{"formula": "free-standing (01-11) film of 6 cation layers cut from hexagonal (P-3m1) La2O3", "case": "indexed on a 3.9 × 3.9 × 6.1 Å cell, 2×1 cell, with 3 × (O replaced by NH) on each face per 55 Å² cell", "xc": "r²SCAN+rVV10", "remark": "not checked against measurements", "mean Bader charge of the cations in cation layer 1, counted inward from the surface and averaged over the two faces [e]": 2.02, "mean Bader charge of the cations in cation layer 2, counted inward from the surface and averaged over the two faces [e]": 2.08, "mean Bader charge of the cations in cation layer 3, counted inward from the surface and averaged over the two faces [e]": 2.08}
{"formula": "4H-silicon carbide", "sg": "P63mc, no. 186", "case": "Ti(Si), 4H phase, k-type Si position, uncharged, defect conc. 1E20/cm3, directional avg.", "xc": "HSE06 (partly with r²SCAN force constants) + T-matrix and Boltzmann transport", "remark": "the same calculation in r2SCAN missed its lab check; from a small supercell, whose images affect the defect strongly", "phonon thermal conductivity at 300 K with mean free paths limited to 20 nm by boundary scattering [W m⁻¹ K⁻¹]": 27.1, "phonon thermal conductivity at 300 K with mean free paths limited to 100 nm by boundary scattering [W m⁻¹ K⁻¹]": 61.1, "phonon thermal conductivity at 300 K with mean free paths limited to 1000 nm by boundary scattering [W m⁻¹ K⁻¹]": 120}
{"formula": "Ru impurity at the fcc-Cu Σ13(510)[001] STGB", "case": "preferred segregation site, areal solute density 1/0.98 nm⁻²", "xc": "r²SCAN", "nearest Cu neighbor distance of the Ru solute [angstrom]": 2.63, "q_Bader of the Ru solute [e]": -0.02, "Hirshfeld-partitioned magnetic moment of solute Ru [Bohr magnetons]": 1.38, "V_Voronoi of the Ru solute [Å3]": 14.8}
{"formula": "an isolated pair of neutral Zr and Lu atoms", "case": "lowest electronic state found, relative to the separate atoms", "xc": "scalar-relativistic MP2", "remark": "not checked against measurements", "potential energy of interaction with the atoms 0.35 Å apart [eV]": 9587.3, "potential energy of interaction with the atoms 1.2 Å apart [eV]": 82.85, "potential energy of interaction with the atoms 1.3 Å apart [eV]": 52.36, "potential energy of interaction with the atoms 1.4 Å apart [eV]": 33.02, "potential energy of interaction with the atoms 1.8 Å apart [eV]": 3.533, "potential energy of interaction with the atoms 2.4 Å apart [eV]": -1.019}
{"formula": "Al(CH3CH(CH2)CH3)2* dissociation to Al(CH3CH(CH2)CH3)* + CH3CH(CH2)CH3* on the mixed Al/Sc termination of Al3Sc(111)", "xc": "harmonic transition-state theory on optB88-vdW//rev-vdW-DF2", "remark": "the same calculation in rev-vdW-DF2 missed its lab check on barriers", "200 °C forward rate constant, log10(k/s⁻¹)": 4.6, "300 °C forward rate constant, log10(k/s⁻¹)": 6.1, "400 °C forward rate constant, log10(k/s⁻¹)": 7.1, "log₁₀(k_−1/s⁻¹), reverse step, per site with θ = 1 for each reacting adsorbate, T = 300 °C": 7.4}
{"formula": "isolated Na⁰–Ba⁰ atom pair", "case": "most stable electronic state found", "xc": "scalar-relativistic r²SCAN", "HOMO energy at 0.5 Å [eV]": -3.31, "HOMO energy at 0.6 Å [eV]": -3.61, "HOMO energy at 0.7 Å [eV]": -2.73, "HOMO energy at 0.8 Å [eV]": -3.16, "HOMO energy at 0.9 Å [eV]": -2.53, "HOMO energy at 1 Å [eV]": -3.37}
{"formula": "wurtzite aluminum nitride", "case": "Cl(N), +2 charge state, excluding phonon scattering by free carriers, isotropic average", "xc": "r²SCAN + T-matrix and Boltzmann transport", "remark": "this method missed its lab check on dopants that give free carriers; the defect's scattering is probably a little low", "number density of defects degrading the 300 K lattice thermal conductivity by 10% [cm^-3]": 5.7e+18, "number density of defects degrading the 300 K lattice thermal conductivity by 50% [cm^-3]": 9.7e+19}
{"formula": "aqueous-phase reaction of [Cu(H2O)4]⁺ with C2F3O2⁻ giving [Cu(C2F3O2)(H2O)3] + H2O", "case": "ligand, in any protonation state: trifluoroacetate", "xc": "LC-ωPBE-D3(BJ)/SMD//B3LYP-D4 with no outer waters", "remark": "the same calculation in ωB97M-V/SMD missed its lab check; the method's mean absolute error on like measurements is 8.8 log units", "log₁₀ K_bind (25 °C)": 1.0}
{"formula": "regular Hf-O bond near the a-HfO2/a-In2O3 interface", "case": "1.5 Å into the amorphous HfO2 from interface 2, total charge 0, reaction: among the atoms of Hf-O + H2, a step that breaks In-O, In-O, In-O, In-O, In-O, O-Hf and H-H and forms In-O, In-O, In-O, In-O, In-O, In-O, In-O, O-H and O-H", "xc": "HSE", "remark": "one path at one site in one model; a more direct path may be much lower; an end point may not be fully relaxed; may include a change elsewhere in the stack; more than one step, with one saddle converged; not checked against measurements", "activation energy of the forward reaction [eV]": 1.03}
{"formula": "Pca2₁ Hf0.5Zr0.5O2 with Ga on 3.12% and Ta on 3.12% of the cation sites", "case": "σ = 0, Hf15Zr15GaTaO64 SQS (one configuration), lowest path found for P reversal of 32 f.u., no constraint on the path", "xc": "r²SCAN", "remark": "not checked against measurements", "energy barrier for polarization reversal [meV per formula unit]": 40.1}
{"formula": "gas-phase dissociative electron attachment e⁻ + iBu → iPr + CH2⁻", "case": "parent molecule: isobutyl radical", "xc": "B2GP-PLYP-D3(BJ)//ωB97X-D3(BJ)", "remark": "not checked against measurements", "thermodynamic energy threshold E_thr at 0 K [eV]": 3.46}
{"formula": "palladium triphosphide (PdP3)", "sg": "Im-3, no. 204", "case": "r2SCAN lattice parameters and atomic positions", "xc": "PBEsol + Boltzmann transport with a constant mean free path", "remark": "the same calculation in r2SCAN missed its lab check", "ordinary Hall coefficient R0 in the weak-field limit at 295 K (negative for electron-like carriers) [×10⁻¹⁰ m³/C]": 3.78}
{"formula": "O-deficient site (V_O) with added F close to the a-Al2O3/a-SiO2 interface", "case": "1.2 Å into the a-Al2O3 from interface 1", "xc": "r²SCAN", "remark": "one site in one model; shallow levels aren't counted", "equilibrium charge state over the entire bandgap of amorphous Al2O3 [e]": 1}
{"formula": "interstitial O2 molecule in a-GaZnO with Ga:Zn = 2:1", "case": "charge 0, as a triplet O2 molecule, with O bonded to Zn at 2.34 Å, Zn at 2.48 Å, and O bonded to Zn at 2.37 Å", "xc": "r²SCAN", "remark": "a learned potential made the glass", "O–O bond length [angstrom]": 1.226, "harmonic wavenumber of the highest localised defect vibration (host immobilised) [cm-1]": 1413, "⟨q_Bader⟩ of those O atoms [e]": -0.11}
{"formula": "ligand exchange [Ca(H2O)9]²⁺ + C2H6O7P2²⁻ ⇄ [Ca(C2H6O7P2)(H2O)5]⁰ + 4 H2O in aqueous medium", "case": "ligand, in any protonation state: 1-hydroxyethane-1,1-diphosphonate", "xc": "ωB97M-V/C-PCM//B3LYP-D4 with no outer waters", "remark": "the same calculation in ωB97M-V/SMD missed its lab check", "log₁₀ K_bind (25 °C)": 17.1}
{"formula": "reaction Ru(EtCp)2* → Ru(cyclo[C(CHCH3)CHCHCHCH])(EtCp)* + H* on Ru(0001) precovered with 0.6 (EtCp) per nm²", "case": "lateral cell area: 1.59 nm²", "xc": "rev-vdW-DF2", "remark": "this method missed its lab check on clean surfaces' barriers; any barrier to entering the layer is left out", "transition-state energy relative to the gas-phase reactant [eV]": -0.79}
{"formula": "inward diffusion of B at the ferromagnetic Co(0001) surface", "case": "θ_B = 2.1 atoms/nm², lowest surface minimum → lowest subsurface minimum ≤ 2.15 Å deep", "xc": "r²SCAN+rVV10 + harmonic transition-state theory on rescaled rev-vdW-DF2 geometries and vibrations", "remark": "not checked against measurements", "common logarithm of the first-order rate constant (s⁻¹) at 200 °C": -5.1, "common logarithm of the first-order rate constant (s⁻¹) at 300 °C": -1.9, "common logarithm of the first-order rate constant (s⁻¹) at 400 °C": 0.2}
{"formula": "bare Cu(111) surface versus a methylated amorphous SiO2 surface used to model SiOCH, with 2.8 Si-CH3 and 1.4 OH per nm²", "case": "initial uptake of bis(ethylcyclopentadienyl)ruthenium after the inhibitor butanethiol (100 Pa; a full layer wherever it stays), 10 Pa precursor partial pressure", "xc": "transition-state theory on optB88-vdW//r²SCAN+rVV10 (no better than guessing on published processes)", "remark": "r2SCAN+rVV10 missed its lab check on sticking probabilities; first steps on ideal surfaces, not a film's selectivity; one patch of a glass that a learned potential made; the slab may have a lower form; this approach missed its lab check on selectivity; uptake on Cu(111) is rough; uptake on SiOCH may be too high", "decadic logarithm of the uptake rate ratio r(Cu(111))/r(SiOCH) at 250 °C": -13.4}
{"formula": "OH-terminated α-cristobalite SiO2(101) with 4.9 single Si-OH groups per nm²", "case": "gain peak (mostly the antisymmetric deformation of CH3 bonded to N) in the infrared difference spectrum (after less before, reacting groups only, field normal to the surface, 20 cm-1 line width) of the step O-H* + Hf(NEtMe)4 → O-Hf(NEtMe)3* + HNEtMe, A_cell = 1.6 nm²", "xc": "r²SCAN+rVV10", "remark": "such values missed their lab check in r2SCAN+rVV10; the product may have lower forms", "harmonic normal-mode frequency [cm-1]": 1483}
{"formula": "Mo(110) with one threefold-site O atom per two top-layer Mo atoms (2×1 periodicity)", "case": "Cl atom (in Cl3Hf; bonded to Hf) of the adsorbed product of the step HfCl4 → HfCl3* + Cl*, adsorption density 0.89 nm⁻²", "xc": "RPBE ΔSCF on r²SCAN+rVV10 geometries", "remark": "its lab check passed, but had no case like this; the product may have lower forms", "Cl 2p3/2 XPS peak position on a Fermi-referenced binding-energy scale calibrated with one measured line [eV]": 199.06}
{"formula": "Al–Ge co-doped polar o-phase Hf0.5Zr0.5O2 (Pca2_1) with Al on 12.5% and Ge on 6.25% of cation sites, compensated by vacancies on 3.12% of O sites", "case": "zero pressure, one Hf13Zr13Al4Ge2O62 SQS", "xc": "GGA-PBEsol", "remark": "not checked against measurements; the polar phase is strongly distorted", "K_VRH [GPa]": 152, "Hill-averaged shear modulus [GPa]": 70}
{"formula": "an adlayer of Cp on Al/Rh-terminated RhAl(110)", "case": "1.01 nm² cell", "xc": "optB88-vdW//rev-vdW-DF2", "remark": "not checked against measurements; at best metastable in rev-vdW-DF2; a forced packing, past saturation; lies above a mixture of thinner and denser layers in rev-vdW-DF2", "mean formation energy per adsorbate at 4.9 per nm², against CH4(g) and H2(g) [eV]": 5.95}
{"formula": "amorphous indium gallium zinc oxide with an atomic ratio of In:Ga:Zn = 1:1:2", "case": "O atom (bonded to 2 Ga and 1 Zn; 3.37 Å from the defect) at an O vacancy (charge +2; the missing O was bonded to 2 Ga and 1 Zn; nearest metals Zn at 1.9 Å, Ga at 2.2 Å, Zn at 2.5 Å, Zn at 2.6 Å and Ga at 2.9 Å)", "xc": "r²SCAN", "remark": "not checked against measurements; a learned potential made the glass; includes a lasting rearrangement of the glass; without the cell's charged background, about 0.2 eV higher per unit of positive charge; with the core hole its sign may differ", "initial-state O 1s core-level binding energy shift relative to the O average in the defect-free film [eV]": 0.27, "initial-state ΔBE(O 1s) vs. the same atom without the defect [eV]": -0.24}
{"formula": "pristine wurtzite ZnO(10-10)", "case": "surface Zn atom (bonded to 3 O, and to N of the adsorbate; 0.1 Å below the adsorbate-free surface's top heavy atom; one of 2 alike) beside the adsorbed product of the step Hf(NEtMe)4 → Hf(NEtMe)3* + NEtMe*, adsorption density 0.75 nm⁻²", "xc": "PBEsol ΔSCF on r²SCAN+rVV10 geometries", "remark": "its lab check passed, but had no case like this; the product may have lower forms", "binding energy offset of the zinc 2p3/2 photoemission peak from the substrate's own peak [eV]": 0.33}